Computed values

Q: What does DFT (PBEsol) give for yttrium substituting for hafnium (YHf) (site 1 of 2) in Ni3Ti-type HfPt3 (1 in 8)?
A: The substitution energy E_sub is 0.32 eV.

Task: estimate the DFT-LDA result for tellurium substituting for sulfur (TeS) (site 2 of 3) in a sheet of Ge2S3Se (1 in 18).
Answer: substitution energy E_sub 0.88 eV

Task: estimate the DFT (PBE) result for Pb substituting for Ga in GaAlAsBi (R3m) (1 in 7) (remark: doubtful: it includes the strain energy of another functional's geometry).
Answer: substitution energy E_sub 1.23 eV

Q: What does DFT-LDA give for B substituting for N in Hf2Mo2CN (Cmmm) (1 in 4) (remark: doubtful: it includes the strain energy of another functional's geometry)?
A: The substitution energy E_sub is 3.35 eV.

Task: estimate the MACE-MPA-0 (machine-learned potential) result for magnesium substituting for indium (MgIn) (next to 3 P and 1 Sb) in AsIn4P2Sb (R3m, No. 160) (1 in 16).
Answer: substitution energy E_sub -0.72 eV

Task: estimate the DFT (PBEsol) result for niobium substituting for zirconium (NbZr) in HfN4Ti2Zr (Pmmm, No. 47) (1 in 4).
Answer: substitution energy E_sub 1.18 eV

Q: What does DFT (PBEsol) give for Sb substituting for Si in Si4GeC3 (P-43m) (1 in 16) (remark: doubtful)?
A: The substitution energy E_sub is 1.88 eV.

Task: estimate the DFT (PBE) result for tungsten substituting for tantalum (WTa) in C3Nb3Ta (R3m, No. 160) (1 in 4).
Answer: substitution energy E_sub 0.97 eV

Q: What does r2SCAN meta-GGA give for Si substituting for Sn in α-Sn (Fd-3m) (1 in 32)?
A: The substitution energy E_sub is 0.47 eV.

Task: estimate the PET-MAD-S 1.6 (machine-learned potential) result for As substituting for Ge in Si2CGe (P3m1) (1 in 9).
Answer: substitution energy E_sub -0.19 eV

Task: estimate the DFT (PBEsol) result for Ga substituting for Si in SiC (Imm2) (under -3% of biaxial strain in the (110) plane, 1 in 16) (remark: doubtful).
Answer: substitution energy E_sub 2.75 eV

Q: What does LAK give for iodine substituting for selenium (ISe) (next to 1 Pt and 2 Sn) in PtS6Se2Sn3 (P1, No. 1) (1 in 4) (remark: doubtful: it includes the strain energy of another functional's geometry)?
A: The substitution energy E_sub is 0.72 eV.

Q: What does r2SCAN meta-GGA give for phosphorus substituting for sulfur (PS) (next to 3 Mo) in MoS4Ta (P-6m2, No. 187) (1 in 36) (remark: doubtful: it includes the strain energy of another functional's geometry)?
A: The substitution energy E_sub is 1.78 eV.

Q: What does LDA+SOC give for lanthanum substituting for thorium (LaTh) in ThB6 (thorium hexaboride) (Pm-3m, No. 221) (1 in 4) (remark: doubtful)?
A: The substitution energy E_sub is -0.56 eV.

Task: estimate the PET-OMat-S (machine-learned potential) result for chlorine substituting for sulfur (ClS) in GeS4Si (I-4, No. 82) (1 in 20).
Answer: substitution energy E_sub 0.04 eV

Q: What does DFT (PBE) give for arsenic substituting for nitrogen (AsN) in Ga3NP2 (P3m1, No. 156) (1 in 4) (remark: doubtful: it includes the strain energy of another functional's geometry)?
A: The substitution energy E_sub is -1.25 eV.

Task: estimate the r2SCAN meta-GGA result for ruthenium substituting for iridium (RuIr) in pyrite iridium disulfide (1 in 8) (remark: doubtful: it includes the strain energy of another functional's geometry).
Answer: substitution energy E_sub -0.72 eV

Task: estimate the DFT (PBEsol) result for copper substituting for platinum (CuPt) in C2Cs2Pt (P-3m1, No. 164) (1 in 6).
Answer: substitution energy E_sub 1.68 eV

Task: estimate the DFT-LDA result for Ga substituting for Si (4-fold site) in Sn2GeSi3N8 (Imm2) (1 in 6) (remark: doubtful: it includes the strain energy of another functional's geometry).
Answer: substitution energy E_sub 2.05 eV

Task: estimate the PBE+D3 result for bismuth substituting for tin (BiSn) in rutile tin dioxide (P42/mnm, No. 136) (under +3% of biaxial strain in the (001) plane, 1 in 8) (remark: doubtful: it includes the strain energy of another functional's geometry).
Answer: substitution energy E_sub 2.46 eV

Task: estimate the PBE+D3(BJ) result for indium substituting for gallium (InGa) (next to 4 As) in As2Ga3Sb (I-4m2, No. 119) (1 in 15).
Answer: substitution energy E_sub 0.25 eV

Task: estimate the r2SCAN+D3(BJ)-ATM result for Se substituting for As (site 1 of 4) in Ga5PAs4 (Cm) (1 in 20) (remark: doubtful).
Answer: substitution energy E_sub 0.55 eV

Q: What does TPSS give for phosphorus substituting for sulfur (PS) (site 1 of 5) in ZnS (zinc sulphide) (Cm, No. 8) (1 in 15) (remark: doubtful: it includes the strain energy of another functional's geometry)?
A: The substitution energy E_sub is 2.38 eV.

Task: estimate the r2SCAN meta-GGA result for Al substituting for In (site 4 of 4) in In4P3As (R3m) (1 in 16).
Answer: substitution energy E_sub -0.56 eV

Task: estimate the DFT (PBEsol) result for chlorine substituting for oxygen (ClO) (site 3 of 4) in K6O7Si2 (P21/c, No. 14) (1 in 14).
Answer: substitution energy E_sub 3.66 eV

Q: What does r2SCAN meta-GGA give for Al substituting for Sn in SnWO5 (Pmc21) (1 in 4) (remark: doubtful: it includes the strain energy of another functional's geometry)?
A: The substitution energy E_sub is -1.84 eV.

Q: What does MACE-MPA-0 (machine-learned potential) give for chlorine substituting for oxygen (ClO) (site 2 of 3) in HfO8Ti3 (C222, No. 21) (1 in 24)?
A: The substitution energy E_sub is 3.01 eV.

Q: What does MACE-MPA-0+D3(BJ) (machine-learned potential) give for S substituting for N (next to 1 Ga and 3 In) in InGaN2 (P3m1) (under +1% of biaxial strain in the (0001) plane (on the ordered crystal's own axes), 1 in 18)?
A: The substitution energy E_sub is 0.72 eV.

Task: estimate the PET-OMat-S (machine-learned potential) result for selenium substituting for iodine (SeI) (site 1 of 2) in beta-bismuth monoiodide (1 in 12) (remark: doubtful: it includes the strain energy of another functional's geometry).
Answer: substitution energy E_sub 0.47 eV

Q: What does DFT (PBEsol) give for hafnium substituting for tantalum (HfTa) in D022 tantalum trialuminide (I4/mmm, No. 139) (1 in 9)?
A: The substitution energy E_sub is -0.26 eV.

Q: What does revPBE give for tantalum substituting for tungsten (TaW) in IrO5W (Amm2, No. 38) (1 in 4) (remark: doubtful: it includes the strain energy of another functional's geometry)?
A: The substitution energy E_sub is -2.56 eV.

Task: estimate the DFT-LDA result for bismuth substituting for tin (BiSn) in S3SeSnTi (P3m1, No. 156) (1 in 4) (remark: doubtful: it includes the strain energy of another functional's geometry).
Answer: substitution energy E_sub 1.40 eV